Computed values

Task: estimate the r2SCAN+rVV10 result for Ga substituting for Ni in Na2NiO2 (Cmc21) (1 in 6).
Answer: net spin moment of the cell 1 μB and largest spin moment on one atom 0.502 μB

Q: What does PBEsol give for the neutral silicon vacancy (site 3 of 5) in SnSi3 (P-4m2, no. 115) (24-atom supercell) (remark: doubtful)?
A: The net spin moment of the cell is 0.184 μB and the largest spin moment on one atom is 0.022 μB.

Task: estimate the PBEsol result for a neutral F vacancy (1-fold site) in ThTl2F6 (P-62m) (27-atom cell) (remark: doubtful: the moment doesn't fit the electron count, so bands are partly filled on this k-mesh).
Answer: net spin moment of the cell 0.550 μB and largest spin moment on one atom 0.032 μB

Task: estimate the LDA result for antimony-site tin (site 4 of 5) in Al3Ga3PSb5 (Pmm2, no. 25) (1/10 substitution) (remark: doubtful).
Answer: net spin moment of the cell 0.001 μB and largest spin moment on one atom 0.000 μB

Task: estimate the DD-RSH-CAM result for potassium-site barium in CuKS (P63/mmc, no. 194) (1/8 substitution) (remark: doubtful).
Answer: net spin moment of the cell 0.250 μB and largest spin moment on one atom 0.019 μB

Q: What does HSE06 give for chlorine-site iodine (site 2 of 3) in HgMnK2Cl6 (P-1, no. 2) (1/18 substitution) (remark: not the ground state)?
A: The net spin moment of the cell is 15 μB and the largest spin moment on one atom is 4.567 μB.

Task: estimate the r2SCAN result for oxygen-site nitrogen in TiCdNa2O4 (I-4, no. 82) (1/16 substitution).
Answer: net spin moment of the cell 1 μB and largest spin moment on one atom 0.688 μB

Task: estimate the LDA result for a neutral Br vacancy (site 2 of 2) in Na2CdSnBr6 (R3) (30-atom cell) (remark: doubtful: the moment doesn't fit the electron count, so bands are partly filled on this k-mesh).
Answer: net spin moment of the cell 0.532 μB and largest spin moment on one atom 0.301 μB

Task: estimate the r2SCAN+D4 result for a neutral hydrogen self-interstitial in Cs2SiH6 (Fm-3m, no. 225) (36-atom supercell).
Answer: net spin moment of the cell 1 μB and largest spin moment on one atom 0.100 μB

Q: What does r2SCAN give for oxygen-site chlorine (site 4 of 6) in RuLaCa2O6 (Pc, no. 7) (1/24 substitution) (remark: not the ground state)?
A: The net spin moment of the cell is 11 μB and the largest spin moment on one atom is 1.788 μB.

Task: estimate the rMS-RPBEl result for the neutral bismuth vacancy in BiCuBa2O6 (I4/mmm, no. 139) (40-atom supercell) (remark: doubtful: the moment doesn't fit the electron count, so bands are partly filled on this k-mesh).
Answer: net spin moment of the cell 2.669 μB and largest spin moment on one atom 0.347 μB

Q: What does WC give for the neutral zinc vacancy (next to 3 S and 1 Se) in Zn3Mg2S4Se (Cm, no. 8) (30-atom supercell) (remark: doubtful: the moment doesn't fit the electron count, so bands are partly filled on this k-mesh)?
A: The net spin moment of the cell is 1.483 μB and the largest spin moment on one atom is 0.427 μB.

Q: What does PBEsol give for tin-site lutetium in ilmenite SnCdO3 (1/8 substitution)?
A: The net spin moment of the cell is 1 μB and the largest spin moment on one atom is 0.085 μB.

Q: What does r2SCAN+D3(BJ) give for the neutral sulfur vacancy (site 8 of 9) in Zr2Hf3S9Se (P3m1, no. 156) (45-atom supercell) (remark: doubtful)?
A: The net spin moment of the cell is 0.129 μB and the largest spin moment on one atom is 0.015 μB.

Q: What does PBEsol give for oxygen-site phosphorus (site 1 of 3) in Ni3La4O8 (Fmmm, no. 69) (1/16 substitution) (remark: doubtful: the cells may be in different spin or electronic states, so their differences needn't come from the stated change)?
A: The net spin moment of the cell is 1.607 μB.

Task: estimate the r2SCAN result for Co substituting for Zn in ZnWO4 (P2/c) (1 in 8).
Answer: net spin moment of the cell 3 μB and largest spin moment on one atom 2.624 μB

Task: estimate the PBEsol result for Si substituting for P in CsNaCuP (P21/m) (1 in 8) (remark: doubtful: the moment doesn't fit the electron count, so bands are partly filled on this k-mesh).
Answer: net spin moment of the cell 0.759 μB and largest spin moment on one atom 0.108 μB

Task: estimate the r2SCAN result for lithium-site aluminum in LiNbO3-type TaLiO3 (1/8 substitution) (remark: doubtful: the moment doesn't fit the electron count, so bands are partly filled on this k-mesh).
Answer: net spin moment of the cell 0.738 μB and largest spin moment on one atom 0.082 μB

Q: What does r2SCAN+D3(BJ) give for vanadium-site phosphorus in VY2O5 (C2/c, no. 15) (1/4 substitution)?
A: The net spin moment of the cell is 4 μB and the largest spin moment on one atom is 1.064 μB.

Q: What does HSE06 give for hafnium-site scandium in Fe4MoHf (F-43m, no. 216) (1/4 substitution) (remark: doubtful)?
A: The net spin moment of the cell is 39.51 μB.

Q: What does HSE06 give for Mg substituting for Sn in chalcopyrite ZnSnP2 (I-42d) (1 in 10) (remark: doubtful)?
A: The net spin moment of the cell is 0.249 μB and the largest spin moment on one atom is 0.011 μB.

Task: estimate the BEEF-vdW result for the neutral sodium vacancy (site 1 of 2) in MoNa3Cl6 (P-31c, no. 163) (40-atom supercell).
Answer: net spin moment of the cell 11 μB and largest spin moment on one atom 2.496 μB

Task: estimate the vdW-DF-cx result for bismuth-site lead in rhombohedral double perovskite TaBiBa2O6 (1/4 substitution) (remark: doubtful).
Answer: net spin moment of the cell 0.407 μB and largest spin moment on one atom 0.098 μB

Q: What does WC give for Li substituting for Zn (site 3 of 3) in MgZn3S3Te (Pm) (16.7% Li) (remark: doubtful)?
A: The net spin moment of the cell is 0.250 μB and the largest spin moment on one atom is 0.048 μB.

Task: estimate the PBEsol result for titanium-site gadolinium in cubic perovskite TiSrO3 (Gd doping level: 25%).
Answer: net spin moment of the cell 6.052 μB and largest spin moment on one atom 6.540 μB

Task: estimate the r2SCAN result for Zn substituting for W in tetragonal WO3 (P4/ncc) (1 in 8) (remark: doubtful).
Answer: net spin moment of the cell 3.998 μB and largest spin moment on one atom 1.111 μB

Task: estimate the r2SCAN result for W substituting for Sc in zircon-type ScVO4 (I41/amd) (1 in 6).
Answer: net spin moment of the cell 3 μB and largest spin moment on one atom 0.778 μB

Q: What does PBEsol give for selenium-site bromine (next to 3 Cd and 1 Zn) in ZnCd2SeTe2 (P3m1, no. 156) (1/6 substitution) (remark: doubtful)?
A: The net spin moment of the cell is 0.264 μB and the largest spin moment on one atom is 0.016 μB.

Q: What does HSEsol give for neutral bismuth on the iron site in BiFe2Ba3O9 (P-3m1, no. 164) (30-atom supercell)?
A: The net spin moment of the cell is 13.06 μB and the largest spin moment on one atom is 4.087 μB.

Task: estimate the r2SCAN+rVV10 result for zinc-site nickel in ZnO (I4cm, no. 108) (1/16 substitution).
Answer: net spin moment of the cell 2 μB and largest spin moment on one atom 1.619 μB

Task: estimate the PBEsol result for a neutral potassium self-interstitial in MnK2Se2 (Ibam, no. 72) (30-atom supercell) (remark: not the ground state).
Answer: net spin moment of the cell 29 μB and largest spin moment on one atom 4.153 μB

Task: estimate the r2SCAN+D3(BJ) result for Mo substituting for Ga in chalcopyrite AgGaS2 (I-42d) (1 in 10).
Answer: net spin moment of the cell 1 μB and largest spin moment on one atom 0.628 μB